| compound | system | functional | remark | result |
|---|---|---|---|---|
| tin-doped Si3Ge (P-4m2) containing 7.5×10²⁰ cm⁻³ of substitutional Sn_Ge (6.25% of that sublattice) | ordered-alloy model without spin-orbit coupling, periodic arrangement of neutral dopant atoms, undoped bulk r2SCAN cell dimensions | TASK on r2SCAN geometries | not checked against measurements | calculated E_g (undoped host) 0.757 eV; calculated gap between occupied and unoccupied bands of the doped supercell at the sampled k-points 0.718 eV |
| a-SiO2 with OH:Si = 1:6 (Si36O75H6 cell) | reaction Si-O + HCl → Si-Cl + H-O of one molecule with one Si-O bond, molecule alongside, prior to cleavage of one 1.64 Å bond chosen for its low-lying saddle point, between the attacked Si (bonded to 4 O) and the leaving O (bonded to 2 Si, angle at O 125°) | r2SCAN+rVV10 | the glass is a bond-switching model | net charge on the attacked Si by Bader partitioning 3.27 e; QTAIM charge of the leaving O atom -1.62 e; Bader charge q of the Cl from the incoming molecule -0.33 e; AIM charge on the hydrogen atom being transferred 0.33 e |